Ta-substituted α-Ga2O3 (R-3c, 1.56% Ta on the Ga site, 6.5×10²⁰ cm⁻³), periodic array of neutral dopants, at the undoped r2SCAN lattice, site symmetry 1, no spin-orbit coupling; r²SCAN (remark: not checked against measurements; another form is close in energy, and other methods may prefer it); Fermi level above the conduction band edge (undoped host with as many electrons in rigid bands) 0.883 eV; density of states at the Fermi level (undoped host with as many electrons in rigid bands) 1.3e+21 per eV per cm³
F-43m GaAs containing 3.4×10²⁰ cm⁻³ of Zr_Ga defects (1.56% of Ga sites), periodic array of neutral dopants, at the undoped r2SCAN lattice, no spin-orbit coupling; r²SCAN (remark: not checked against measurements; dopant states pin the Fermi level, so the carrier count is an estimate); Fermi level above the conduction band edge 0.172 eV
F-43m InSb containing 4.5×10²⁰ cm⁻³ of Sn_In defects (3.12% of In sites), periodic array of neutral dopants, at the undoped r2SCAN+rVV10 lattice, no spin-orbit coupling; TASK on r2SCAN geometries (remark: not checked against measurements; the Fermi level is uncertain; the sampled k-points may miss some valleys); Fermi level above the conduction band edge 1.019 eV
R3m InGaZnO4 with 2.78% of the O atoms replaced by I (1.4×10²¹ cm⁻³), crystal with Ga and Zn in separate layers, periodic array of neutral dopants, site beside 1 Ga and 3 Zn, at the undoped r2SCAN lattice, no spin-orbit coupling; HSE06 on r2SCAN geometries (remark: not checked against measurements); Fermi level above the conduction band edge 1.373 eV
Sb_Zn-doped MgZnO2 (Pmc21) at 6.25% site fraction, 1.3×10²¹ Sb/cm³, ordered alloy, periodic array of neutral dopants, at the undoped r2SCAN lattice, site symmetry m, no spin-orbit coupling; LAK on r2SCAN geometries (remark: not checked against measurements; another form is close in energy, and other methods may prefer it); Fermi level above the conduction band edge (undoped host with as many electrons in rigid bands) 1.084 eV; density of states at the Fermi level (undoped host with as many electrons in rigid bands) 2.3e+21 per eV per cm³
I-substituted ZnTe (F-43m, Te-site dopant fraction 6.25%, dopant concentration 1.1×10²¹ cm⁻³), periodic array of neutral dopants, at the undoped r2SCAN+rVV10 lattice, no spin-orbit coupling; r²SCAN (remark: not checked against measurements; the sampled k-points may miss some valleys); Fermi level above the conduction band edge 0.709 eV
In2O3 (Ia-3) doped with selenium to 9.5×10²⁰ cm⁻³ (3.12% of the indium sites), periodic array of neutral dopants, site beside 6 O, at the undoped r2SCAN lattice, site symmetry 1, no spin-orbit coupling; HSE06 on r2SCAN geometries (remark: not checked against measurements; another form is close in energy, and other methods may prefer it); Fermi level above the conduction band edge (undoped host with as many electrons in rigid bands) 1.201 eV; density of states at the Fermi level (undoped host with as many electrons in rigid bands) 1.5e+21 per eV per cm³
F-43m AlP containing 7.6×10²⁰ cm⁻³ of Si_Al defects (3.12% of Al sites), periodic array of neutral dopants, at the undoped r2SCAN lattice, no spin-orbit coupling; r²SCAN (remark: not checked against measurements); Fermi level above the conduction band edge (undoped host with as many electrons in jellium) 0.353 eV
F-43m BP containing 6.7×10²⁰ cm⁻³ of Ge_B defects (1.56% of B sites), periodic array of neutral dopants, at the undoped r2SCAN lattice, no spin-orbit coupling; r²SCAN (remark: not checked against measurements); Fermi level above the conduction band edge (undoped host with as many electrons in rigid bands) 0.193 eV; density of states at the Fermi level (undoped host with as many electrons in rigid bands) 5.2e+21 per eV per cm³
Si-substituted BP (F-43m, B-site dopant fraction 3.12%, dopant concentration 1.3×10²¹ cm⁻³), periodic array of neutral dopants, at the undoped r2SCAN lattice, no spin-orbit coupling; HSE06 on r2SCAN geometries (remark: not checked against measurements); Fermi level above the conduction band edge (undoped host with as many electrons in jellium) 0.312 eV
anatase TiO2 (I41/amd) doped with W on 6.25% of the Ti sites (1.8×10²¹ cm⁻³), periodic array of neutral dopants, at the undoped r2SCAN lattice, no spin-orbit coupling; TASK on r2SCAN geometries (remark: not checked against measurements); Fermi level above the conduction band edge (undoped host with as many electrons in rigid bands) 0.592 eV; density of states at the Fermi level (undoped host with as many electrons in rigid bands) 1.5e+22 per eV per cm³
cubic BN (F-43m) with Si on 1.56% of the B sites (1.3×10²¹ cm⁻³), periodic array of neutral dopants, at the undoped r2SCAN lattice, no spin-orbit coupling; TASK on r2SCAN geometries (remark: not checked against measurements); Fermi level above the conduction band edge 0.501 eV
cubic SrTiO3 (Pm-3m) with F/(F+O) = 1.23% (6.2×10²⁰ cm⁻³), periodic array of neutral dopants, at the undoped r2SCAN lattice, no spin-orbit coupling; TASK on r2SCAN geometries (remark: not checked against measurements; forms that distort the whole host were lower); Fermi level above the conduction band edge (undoped host with as many electrons in jellium) 0.103 eV
F-43m GaSb containing 5.5×10²⁰ cm⁻³ of Te_Sb defects (3.12% of Sb sites), periodic array of neutral dopants, at the undoped r2SCAN+rVV10 lattice, no spin-orbit coupling; LAK on r2SCAN geometries (remark: not checked against measurements; the sampled k-points may miss some valleys); Fermi level above the conduction band edge (undoped host with as many electrons in jellium) 0.462 eV
F-43m BP containing 6.7×10²⁰ cm⁻³ of Te_P defects (1.56% of P sites), periodic array of neutral dopants, at the undoped r2SCAN lattice, no spin-orbit coupling; TASK on r2SCAN geometries (remark: not checked against measurements); Fermi level above the conduction band edge (undoped host with as many electrons in rigid bands) 0.199 eV; density of states at the Fermi level (undoped host with as many electrons in rigid bands) 4.9e+21 per eV per cm³
rutile GeO2 (P42/mnm) with Cl on 3.12% of the O sites (2.2×10²¹ cm⁻³), periodic array of neutral dopants, at the undoped r2SCAN lattice, no spin-orbit coupling; TASK on r2SCAN geometries (remark: not checked against measurements); Fermi level above the conduction band edge (undoped host with as many electrons in jellium) 1.501 eV